{"compound": "Mo(111) with adsorbed Al(CH3)3Br", "method": "rev-vdW-DF2", "remark": "this method missed its lab check; some starts fell apart, so it may be short-lived", "formation energy w.r.t. Al(s) + HBr(g) + CH4(g) + H2(g) [eV]": -1.42}
{"compound": "interstitial hydrogen near the interface between SiO2 and Si(110)", "system": "3.4 Å into the Si from interface 2, bonded to 2 Si at charge +1, bonded to 1 Si at charge -1, Fermi level at the VBM of Si, against H2 molecules", "method": "HISS", "remark": "one site in one model; its depth differs with its charge; not checked against measurements", "formation energy of the defect with charge q = +1 [eV]": 0.48, "formation energy of the defect with charge q = -1 [eV]": 2.82}
{"compound": "TiF surface species on C54-TiSi2(131) with Si and Ti in the outermost layer (axis lengths a < b < c)", "method": "RPBE//rev-vdW-DF2", "remark": "the same calculation in rev-vdW-DF2 missed its lab check", "formation energy E_f with respect to solid titanium and gaseous HF and H2 [eV]": -1.99}
{"compound": "N_O in amorphous In-Ga-Zn-O (In:Ga:Zn = 2:3:1)", "system": "at an O site with original Ga–O bonds of 1.86 and 2.06 Å and In–O bonds of 2.20 and 2.23 Å, EF at the CBM, referenced to ½N2 and ½O2", "method": "DFT-HSE06", "remark": "a learned potential made the glass; not checked against measurements, and a related check on crystals missed; a single hole may be bound too weakly; one site in one model", "formation energy at charge 0 [eV]": 4.84}
{"compound": "substitutional N at the O site in amorphous In2O3", "system": "fourfold oxygen site, In–O bonds of 2.17, 2.18, 2.29 and 2.37 Å before substitution, εF at the CBM, ½N2 and ½O2 as references", "method": "HISS", "remark": "a learned potential made the glass; not checked against measurements, and a related check on crystals missed; one site in one model", "formation energy at charge +1 [eV]": 5.10, "formation energy at charge -1 [eV]": 4.67}
{"compound": "interstitial Cl in amorphous InGaZnO4", "system": "at a site where it rests at charge -1 as a chloride ion, with Cl bonded to In at 2.57 Å, In at 2.71 Å, In at 2.99 Å, Fermi level at the conduction band minimum, against ½Cl2", "method": "HISS", "remark": "a learned potential made the glass; not checked against measurements; one site in one model", "formation energy at charge -1 [eV]": -1.64}
{"compound": "tailed-C7 adsorbed on Ir(211)", "system": "tailed-C7: a ring of six bare carbon atoms with a seventh on it", "method": "optB88-vdW//rev-vdW-DF2", "remark": "the same calculation in rev-vdW-DF2 missed its lab check", "E_f (vs. CH4(g), H2(g)) [eV]": 11.76}
{"compound": "Cl_O in amorphous In-Zn oxide (In:Zn = 2:1)", "system": "at an O site with original Zn–O bonds of 1.96 and 2.04 Å and In–O bonds of 2.13 and 2.20 Å, EF at the CBM, referenced to ½Cl2 and ½O2", "method": "DFT-r2SCAN", "remark": "a learned potential made the glass; not checked against measurements; one site in one model", "formation energy at charge +1 [eV]": 1.24}
{"compound": "interstitial Cl in amorphous In-Ga-Zn oxide (In:Ga:Zn = 5:1:3)", "system": "at a site where it rests at charge -1 as a chloride ion, with Cl bonded to Zn at 2.49 Å, Zn at 2.72 Å, In at 2.74 Å, Fermi level at the conduction band minimum, against ½Cl2", "method": "DFT-HSE06", "remark": "a learned potential made the glass; not checked against measurements; one site in one model", "formation energy at charge -1 [eV]": -0.14}
{"compound": "Cl_O in amorphous In-Ga-Zn-O (In:Ga:Zn = 1:3:6)", "system": "O site with bonds to Ga (1.82, 1.83 Å) and Zn (1.98 Å) before defect formation, εF at the CBM, μ = ½E(Cl2) and ½E(O2)", "method": "HISS", "remark": "a learned potential made the glass; not checked against measurements; one site in one model; the ion has left its site, so it's more like an interstitial near a neutral vacancy", "formation energy at charge -1 [eV]": 2.88}
{"compound": "interstitial H near the interface of Si3N4 on the polar faces of GaN", "system": "1.8 Å into the amorphous Si3N4 from interface 2, the N face, (000-1), of GaN against Si3N4, bonded to 1 N at charge +1, bonded to 1 Si at charge -1, Fermi level at the VBM of GaN, against H2 molecules", "method": "DFT-r2SCAN", "remark": "one site in one model; the H stays a proton, with its electrons on the stack's own atoms; not checked against measurements", "formation energy of the defect with charge q = 0 [eV]": 0.30}
{"compound": "CH3NCCH on Al/Co-terminated CoAl(110)", "method": "rev-vdW-DF2", "remark": "this method missed its lab check", "ΔEf (vs. CH4(g), NH3(g), H2(g)) [eV]": 3.27}
{"compound": "Ti(CH3CH(CH2)CH3)F3 adsorbed on Al-terminated γ-TiAl(110)", "method": "RPBE//rev-vdW-DF2", "remark": "the same calculation in rev-vdW-DF2 missed its lab check", "formation energy w.r.t. Ti(s) + CH4(g) + HF(g) + H2(g) [eV]": -2.27}
{"compound": "Cu(111) with adsorbed CF3", "method": "r²SCAN+rVV10//rev-vdW-DF2", "remark": "the same calculation in rev-vdW-DF2 missed its lab check", "ΔEf (vs. HF(g), CH4(g), H2(g)) [eV]": 2.73}
{"compound": "cyclo[CCH(O)CH2CH2CCHCH2CH2] adsorbed on Rh(111)", "method": "rev-vdW-DF2", "remark": "this method missed its lab check", "ΔEf (vs. H2O(g), CH4(g), H2(g)) [eV]": 7.11}
{"compound": "F_O in amorphous In-Ga-Zn-O (In:Ga:Zn = 1:4:1)", "system": "O site, pre-defect bonds to Ga of 1.81/1.93/1.94 Å, EF = EC, vs. ½F2 and ½O2", "method": "DFT-r2SCAN", "remark": "a learned potential made the glass; not checked against measurements; one site in one model", "formation energy at charge +1 [eV]": -0.46}
{"compound": "BOC(CH3)(CHC(CH3)(O)) surface species on Co(0001)", "method": "RPBE//rev-vdW-DF2", "remark": "the same calculation in rev-vdW-DF2 missed its lab check; some starts fell apart, so it may be short-lived", "formation energy relative to BH3(g), H2O(g), CH4(g) and H2(g) [eV]": 5.80}
{"compound": "Si-terminated TiSi(210) (lattice constants b < c < a) with adsorbed SiHCl2", "method": "optB88-vdW//rev-vdW-DF2", "remark": "the same calculation in rev-vdW-DF2 missed its lab check", "ΔEf (vs. HCl(g), SiH4(g), H2(g)) [eV]": -3.07}
{"compound": "surface-bound Nb(CH3)3 on silicon-terminated NbSi2(10-12)", "method": "r²SCAN+rVV10//rev-vdW-DF2", "remark": "the same calculation in rev-vdW-DF2 missed its lab check; the surface itself rearranges", "formation energy E_f with respect to solid niobium and gaseous CH4 and H2 [eV]": 1.14}
{"compound": "interstitial N2 in an amorphous In–Ga–Zn oxide with atomic ratio In:Ga:Zn = 3:2:1", "system": "void-edge site that at charge 0 holds an end-on N2 molecule, distal N not bonded to a metal, proximal N 2.63 Å from In, Fermi energy at the conduction band bottom, N2 gas as reference", "method": "HSE06 (relaxed in HSE06)", "remark": "a learned potential made the glass; not checked against measurements; without dispersion; one site in one model", "formation energy at charge 0 [eV]": 1.28}
{"compound": "cyclo[CCHCHCHCHCH] adsorbed on Mo/Si-terminated tetragonal MoSi2(110)", "method": "rev-vdW-DF2", "remark": "this method missed its lab check", "E_f (vs. CH4(g), H2(g)) [eV]": 5.94}
{"compound": "peroxide defect (q = +2) formed by hole self-trapping in amorphous In-Zn oxide with In:Zn = 5:1", "system": "on atoms at most a few Å from an O site at the VB maximum, starting bond distances to Zn/Zn/In = 1.87/1.88/2.07 Å, EC − EF = 0, ref. perfect film", "method": "DD-PBE0", "remark": "a learned potential made the glass; not checked against measurements, and a related check on crystals missed; one site in one model", "formation energy at charge +2 [eV]": 2.77}
{"compound": "F_O in amorphous In-Ga-Zn-O (In:Ga:Zn = 3:1:1)", "system": "fourfold oxygen site, In–O bonds of 2.12, 2.24, 2.34 and 2.37 Å before substitution, εF at the CBM, ½F2 and ½O2 as references", "method": "DD-PBE0", "remark": "a learned potential made the glass; not checked against measurements; one site in one model; the ion has left its site, so it's more like an interstitial near a neutral vacancy", "formation energy at charge -1 [eV]": 0.43}
{"compound": "hydrogen interstitial close to the amorphous HfO2/amorphous InGaZnO4 interface", "system": "depth 3.3 Å in a-HfO2 from interface 2, 1 O bonds at charge +1, 1 Hf + 1 In bonds at charge -1, Fermi level at the a-InGaZnO4 valence-band maximum, referenced to H2 molecules", "method": "DFT-r2SCAN", "remark": "one site in one model; not checked against measurements", "formation energy of the defect with charge q = +1 [eV]": -2.20}
{"compound": "oxygen interstitial (O_i) in a-In-Ga-Zn-O with In:Ga:Zn = 1:1:2", "system": "at a site where it rests at charge 0 as a peroxide ion, with O bonded to Ga at 2.14 Å, Zn at 2.16 Å, In at 2.22 Å, and O bonded to Ga at 1.91 Å, Zn at 2.10 Å, Zn at 2.11 Å, Fermi level at the conduction band minimum, against ½O2", "method": "DFT-HSE06", "remark": "a learned potential made the glass; not checked against measurements, and a related check on crystals missed; one site in one model", "formation energy at charge 0 [eV]": 1.21, "formation energy at charge -2 [eV]": -0.53}
{"compound": "an interstitial N2 molecule in amorphous Ga-Zn oxide (Ga:Zn = 1:2)", "system": "at a site beside a void where it rests at charge 0 as an N2 molecule, with N bonded to no metal, and N bonded to Zn at 2.47 Å, Fermi level at the conduction band minimum, against N2 gas", "method": "HSE06 (relaxed in HSE06)", "remark": "a learned potential made the glass; not checked against measurements; without dispersion; one site in one model", "formation energy at charge 0 [eV]": 0.98}
{"compound": "Ta(NH)Br4_ad on N-term. ε-TaN(10-11)", "method": "rev-vdW-DF2", "remark": "this method missed its lab check", "formation energy w.r.t. Ta(s) + HBr(g) + NH3(g) + H2(g) [eV]": -8.83}
{"compound": "Co(CH2CHCH2)(CO) on Co/Si-terminated CoSi(100)", "method": "RPBE//rev-vdW-DF2", "remark": "the same calculation in rev-vdW-DF2 missed its lab check", "formation energy w.r.t. Co(s) + CH4(g) + H2O(g) + H2(g) [eV]": 4.61}
{"compound": "Ni(cyclo[CCHCHCHCH]) adsorbed on Ni/Si-terminated NiSi(111)", "method": "RPBE//rev-vdW-DF2", "remark": "the same calculation in rev-vdW-DF2 missed its lab check", "formation energy E_f with respect to solid nickel and gaseous CH4 and H2 [eV]": 5.86}
{"compound": "Ru(0001) with adsorbed CH3NC(CH3)(O)NCH3", "method": "r²SCAN+rVV10//rev-vdW-DF2", "remark": "the same calculation in rev-vdW-DF2 missed its lab check", "formation energy relative to CH4(g), NH3(g), H2O(g) and H2(g) [eV]": 3.46}
{"compound": "V_Ge near the interface of Si0.5Ge0.5 grown pseudomorphically on Si(001)", "system": "3.5 Å into the Si0.5Ge0.5 from interface 1, at a site bonded to 2 Ge + 2 Si, Fermi level at the VBM of Si0.5Ge0.5, against Ge", "method": "HISS", "remark": "one site in one model; a nearby site is lower; a lower state of another sort isn't counted; not checked against measurements", "formation energy of the defect with charge q = 0 [eV]": 3.92}
{"compound": "interstitial O in amorphous In-Ga-Zn oxide (In:Ga:Zn = 1:3:2)", "system": "at a site where it rests at charge 0 as a peroxide ion, with O bonded to Zn at 2.06 Å, In at 2.16 Å, Zn at 2.17 Å, and O bonded to Zn at 1.94 Å, Zn at 1.99 Å, Fermi level at the conduction band minimum, against ½O2", "method": "HISS", "remark": "a learned potential made the glass; not checked against measurements, and a related check on crystals missed; a single hole may be bound too weakly; one site in one model", "formation energy at charge -1 [eV]": -0.27}